DFT results

compound  space group  system  functional  remark  result
LaRhGe3  I4mm  -  DFT (r2SCAN)  -  density of electronic states g(E) within roughly 0.2 eV on either side of the Fermi level 0.312 states/eV per atom
MnFe2Ga  I4/mmm  -  DFT-PBEsol  -  net spin moment 0.0 μB per atom
AgIn4AuSn4  C2  -  PET-OMat-S (machine-learned potential)  without LO-TO splitting  highest optical phonon frequency at Γ 138 cm⁻¹
ordered Ta0.2Nb0.8N  Amm2  -  MACE-MPA-0 (machine-learned potential)  -  lowest optical phonon frequency at Γ (imaginary shown as negative) 87.45 cm⁻¹
KRbInCuCl6  F-43m  -  PBEsol+D3  doubtful: it includes the strain energy of another functional's geometry  heat of formation -1.6 eV/atom
Sb2Ge3O9  -  freestanding sheet  DFT (LDA)  -  CBM depth below vacuum 2.5 eV
ordered CoGe0.5Si0.5  Pmn21  -  revPBE  doubtful: it includes the strain energy of another functional's geometry  heat of formation -0.3 eV/atom
In4Al4P4Sb3As  R3m  +1% biaxial strain in the (0001) plane, other dimensions held  DFT (LDA)  doubtful: the gap is so narrow that the bands may be crossed or inverted  calculated band gap 0.1 eV